With r²SCAN+rVV10, we obtain for the cubic CeO2(111)/hexagonal WSe2(0001) interface a work per unit area to separate the interface into two free surfaces of 0.36 J m⁻², a shortest nearest-neighbor distance across the interface of 3.05 Å and an interface dipole Δ of 0.05 eV.

With r²SCAN+rVV10, we obtain for a Fe(110)/MgSiN2(100) stack an interlayer distance at the interface of 1.77 Å.

With r²SCAN+rVV10, we obtain for the cubic C(111)/face-centered cubic Al(111) interface (remark: this method missed its lab check) an out-of-plane static dielectric constant of the film of 5.83.

With r²SCAN+rVV10 with HSE06 band edges, we obtain for the RuO2(110)/monolayer WS2 junction (remark: this method failed a lab check: a barrier's change between two contacts, against spectra) a Schottky barrier Φ_n of 1.494 eV and a Schottky barrier Φ_p of 0.572 eV.

With HSE06 hybrid DFT, we obtain for a film of cubic ZnTe(100) on cubic GaSb(100), lattice match 2 (remark: this method missed its lab check) a CBO (ZnTe relative to GaSb) of 0.88 eV. In the lab, the interface of GaSb with ZnTe shows a conduction band offset of 1.25 eV (in size, crystalline ZnTe on GaSb(110), photoemission).

Calculations on a Zn3Bi electrode on a-ZrO2 with r2SCAN meta-GGA (remark: a learned potential made the glass; this method failed a lab check: effective work function on HfO₂) yield an effective metal work function of 3.912 eV.

With r²SCAN+rVV10, we obtain for the hexagonal YSi2(11-20)/orthorhombic Ba2ZnAs2(010) interface a shortest nearest-neighbor distance across the interface of 2.51 Å and an interface dipole Δ of 1.45 eV.

Calculations on the zircon-type HfSiO4(110)/cubic TaN(100) interface with r²SCAN+rVV10 (remark: this method missed its lab check) yield a film ε_∞,zz (z along the surface normal) of 3.67.

With r²SCAN+rVV10, we obtain for a Ta(110)/N-terminated ε-TaN-type TaN(11−21) stack (remark: this method failed its lab check) a reversible work per unit area to separate the interface into two free surfaces of 4.25 J m⁻², a work of adhesion W_ad (at most 2γ_metal) of 4.25 J m⁻² and a contact angle of 61 degrees.

With dielectric-dependent PBE0, we obtain for a GaN channel with an a-Zn0.8Al0.2O1.1 dielectric (remark: a learned potential made the glass) a calculated E_g of the dielectric of 3.922 eV.

With r²SCAN with HSE06 band edges, we obtain for InAlAs2(110) with a HfB2 overlayer (remark: this method failed a lab check: a barrier's change between two contacts on one III–V crystal; this method failed a lab check: a barrier's change between two nitrides or other such compounds on Si or Ge) a Schottky barrier Φ_n of 0.53 eV and a Schottky barrier Φ_p of 0.83 eV.

With r²SCAN+rVV10, we obtain for a Na(110)/MgO(001) stack (remark: this method failed a lab check: a work of adhesion's change between two substrates) a reversible work per unit area to separate the interface into two free surfaces of 0.28 J m⁻², a work of adhesion W_ad (at most 2γ_metal) of 0.28 J m⁻² and a contact angle of 86 degrees.